r²SCAN+rVV10 gives H2O adsorbed on a full inhibitor layer of acetic acid (bound by AcOH + OH* → C2H3O2* + H2O; 4.1 per nm²) on amorphous MoO3 surface bearing 4.1 OH groups per square nanometer, a model of the native oxide on Mo metal (supercell area of 1.46 nm²) (remark: one patch of a glass that a learned potential made) a change in the cell's dipole moment on adsorption (positive if its positive end points outward) of -0.37 e Å, a zero-point correction to the adsorption energy of 0.08 eV and a harmonic entropy of adsorption (250 °C, 1 bar) of -125 J/(mol K).
optB88-vdW//r²SCAN+rVV10 predicts that the reaction O-H* + HfCp(NMe2)3 → O-Hf(C5H5)(NMe2)2* + HNMe2 (HfCp(NMe2)3 = (cyclopentadienyl)tris(dimethylamido)hafnium) at a full inhibitor layer of 1,2,4-triazole (bound by triazole + OH* → C2H2N3* + H2O; 4.2 per nm²) on amorphous HfO2 with 6.7×10¹⁴ OH/cm² (supercell area of 1.19 nm²) (remark: not checked against measurements; a surface atom is drawn up, over an unknown barrier; from a constrained structure, not a true saddle; one patch of a glass that a learned potential made) has a transition-state energy (relative to the separated reactants) of 1.26 eV, an activation barrier (from the adsorbed state) of 2.44 eV and a shift of the transition-state energy by the inhibitor (inhibited less uninhibited surface, each at its best site) of 3.00 eV.
transition-state theory on rev-vdW-DF2//r²SCAN+rVV10 gives the reaction Co(CO)3(NO) → Co(CO)3(NO)* (between the inhibitors) at a full inhibitor layer of (dimethylamino)trimethylsilane (bound by SiMe3(NMe2) → SiC5H14N* + ½ H2; 1.9 per nm²) on bare Ru(0001) slab (1.57 nm² surface unit cell, gas-phase pressure of 10 Pa) (remark: not checked against measurements; from a constrained structure, not a true saddle; the inhibitors move aside, over an unknown barrier; the top may be a constrained point on the way into the layer; with estimated vibrations) a log10 of the net rate per site in s⁻¹, ignoring competing reactions (150 °C) of -8.9, a log10 of the net rate per site in s⁻¹, ignoring competing reactions (250 °C) of -7.4 and a log10 of the net rate per site in s⁻¹, ignoring competing reactions (350 °C) of -6.3.
r²SCAN+rVV10 predicts that MoOCl4 adsorbed on Si(100)-2×1 fully covered by H–Si–Si–NH2 dimers with the same orientation along the row (supercell area of 1.18 nm²) (remark: an electron probably moves on adsorption) has a change in the cell's dipole moment on adsorption (positive if its positive end points outward) of -1.10 e Å, a zero-point correction to the adsorption energy of 0.04 eV and a harmonic entropy of adsorption (250 °C, 1 bar) of -177 J/(mol K).
r²SCAN+rVV10 gives HfCl4 adsorbed on a full inhibitor layer of aniline (bound by aniline + OH* → C6H6N* + H2O; 3.3 per nm²) on hydroxylated h-La2O3(0001) with 10.0 OH nm⁻² (supercell area of 1.20 nm²) (remark: not checked against measurements; the slab has a lower form; the surface has many forms, and lower ones may exist) a molecular adsorption energy (negative if bound) of -0.75 eV.
transition-state theory on r²SCAN+rVV10 predicts that the reaction Ru(EtCp)2 → C14H17Ru* + H* (by C-H scission; Ru(EtCp)2 = bis(ethylcyclopentadienyl)ruthenium) at a full inhibitor layer of (dimethylamino)dimethyl(octyl)silane (bound by SiMe2(nOct)(NMe2) → SiC12H28N* + ½ H2; 1.3 per nm²), less one molecule per cell, on bare Cu(111) (1.48 nm² cell, gas at 10 Pa) (remark: not checked against measurements; assumes that the H is carried off; with estimated vibrations) has a log10 of the net rate per site in s⁻¹, ignoring competing reactions (150 °C) of -1.3, a log10 of the net rate per site in s⁻¹, ignoring competing reactions (250 °C) of -0.4 and a log10 of the net rate per site in s⁻¹, ignoring competing reactions (350 °C) of -0.4.
r²SCAN+rVV10 predicts that (2,4-dimethylpentadienyl)(ethylcyclopentadienyl)ruthenium adsorbed on bare C54-TiSi2(001) (1.57 nm² cell) (remark: the adsorbed molecule has a nearly broken bond; the slab has a lower form) has a change in the cell's dipole moment on adsorption (positive if its positive end points outward) of 0.53 e Å, a change in work function on adsorption of -0.65 eV, a zero-point correction to the adsorption energy of -0.09 eV and a harmonic entropy of adsorption (250 °C, 1 bar) of -212 J/(mol K).
optB88-vdW//r²SCAN+rVV10 gives tetrakis(dimethylamido)hafnium adsorbed on a full inhibitor layer of aniline (bound by aniline → C6H6N* + H*; 2.7 per nm²) on bare amorphous Al2O3 (1.11 nm² cell) (remark: not checked against measurements; one patch of a glass that a learned potential made) a molecular adsorption energy (negative if bound) of -1.56 eV.
transition-state theory on rev-vdW-DF2//r²SCAN+rVV10 gives the reaction Ge-H* + MoCl5 → Ge-Cl* + MoHCl4 on Ge(100)-(2×1), with one H on each dimer atom (1.28 nm² cell, gas at 10 Pa) (remark: this method missed its lab check on sticking probabilities; a lower path may exist; an electron probably moves on adsorption; with estimated vibrations) a log10 of the rate constant of the reaction from the adsorbed state in s⁻¹ (250 °C) of 6.3.
transition-state theory on optB88-vdW//r²SCAN+rVV10 predicts that MoF6 adsorbed on a full inhibitor layer of (dimethylamino)trimethylsilane (bound by SiMe3(NMe2) → SiC5H14N* + ½ H2; 2.0 per nm²) on bare W(110) slab (1.48 nm² surface unit cell, gas-phase pressure of 10 Pa) (remark: not checked against measurements; with estimated vibrations) has a log10 of the equilibrium fractional coverage by the intact molecule, ignoring reactions (400 °C) of 0.0.
r²SCAN+rVV10 gives the reaction [C8H17O3P]H* + MoO2Cl2 → [C8H17O3P]MoO2Cl* + HCl at a full inhibitor layer of octylphosphonic acid (bound by OctPO3H2 + OH* → PC8H18O3* + H2O; 4.1 per nm²) on amorphous SiO2 with 4.1×10¹⁴ OH/cm² (supercell area of 1.45 nm²) (remark: an unconfirmed saddle; one patch of a glass that a learned potential made; the slab has a lower form) a reacting H-Cl distance at the transition state of 1.41 Å, a reacting Mo-O distance at the transition state of 2.17 Å, a reacting O-H distance at the transition state of 1.45 Å and a reacting Mo-Cl distance at the transition state of 2.63 Å.
transition-state theory on optB88-vdW//r²SCAN+rVV10 predicts that the reaction [C6H5O3P]H* + MoCl5 → [C6H5O3P]MoCl4* + HCl at a full inhibitor layer of phenylphosphonic acid (bound by PhPO3H2 → PC6H6O3* + ½ H2; 4.5 per nm²), less one molecule per cell, on bare (100) face of TiN (1.78 nm² surface unit cell, gas-phase pressure of 10 Pa) (remark: not checked against measurements; an unconfirmed saddle; each molecule is taken to wait as the bound ion; the adsorbed precursor is ionized, so this holds only at about one per cell; with estimated vibrations) has a log10 of the rate constant of the reaction from the adsorbed state in s⁻¹ (400 °C) of -5.2.
optB88-vdW//r²SCAN+rVV10 gives the reaction Ru(dmbd)(CO)3 → Ru(dmbd)(CO)2* + CO (Ru(dmbd)(CO)3 = tricarbonyl(2,3-dimethylbutadiene)ruthenium) on β-Si3N4(0001) (surface coverage per nm²: 6.0 Cl, 6.0 NH) (supercell area of 1.50 nm²) (remark: r2SCAN+rVV10 missed its lab check on barriers) an activation barrier (from the adsorbed state) of 1.56 eV and a transition-state energy (relative to the separated reactants) of 0.95 eV.
transition-state theory on r²SCAN+rVV10 predicts that the reaction [C6H6N]* + HfCl4 → Cl* + [C6H6N]HfCl3* at a full inhibitor layer of aniline (bound by aniline → C6H6N* + ½ H2; 3.9 per nm²) on clean c-TaN(100), distorted (1.54 nm² surface unit cell, gas-phase pressure of 10 Pa) (remark: not checked against measurements; from a constrained structure, not a true saddle; its electronic state is in doubt; the constraint may raise the top; the ideal slab's distortion is peculiar to this cell; the top lies beyond the product, and no barrier on the way was located; with estimated vibrations) has a log10 of the prefactor of the reaction from the adsorbed state in s⁻¹ (250 °C) of 13.1.
transition-state theory on r²SCAN+rVV10 gives the reaction C4H9S* → C4H9* + S* at a full inhibitor layer of butanethiol (bound by BuSH → C4H9S* + ½ H2; 6.1 per nm²) on bare Co(0001) slab (supercell area of 1.47 nm²) (remark: this method missed its lab check on layers' densities and losses; other bonds change too; the product can fall back, so it assumes a further step that takes 1 s; the products may lie far above their lowest places; with estimated vibrations) a log10 of the net rate per site in s⁻¹, ignoring competing reactions (150 °C) of -9.8 and a log10 of the net rate per site in s⁻¹, ignoring competing reactions (250 °C) of -8.0.
transition-state theory on r²SCAN+rVV10 gives the reaction Mo(MeCp)(CO)2(NO) → O* + C8H7MoNO2* (Mo(MeCp)(CO)2(NO) = dicarbonyl(methylcyclopentadienyl)(nitrosyl)molybdenum) at a full inhibitor layer of aniline (bound by aniline → C6H6N* + ½ H2; 2.6 per nm²), less one molecule per cell, on bare Mo(110) slab (1.54 nm² surface unit cell, gas-phase pressure of 10 Pa) (remark: not checked against measurements; with estimated vibrations) a Arrhenius activation energy of the reaction from the adsorbed state (250 °C) of 0.13 eV, a log10 of the prefactor of the reaction from the adsorbed state in s⁻¹ (250 °C) of 13.1, a log10 of the rate constant of the reaction from the adsorbed state in s⁻¹ (250 °C) of 11.8, a log10 of the reverse rate constant in s⁻¹ (250 °C) of -21.9 and a log10 of the reaction probability per collision (250 °C) of 0.0.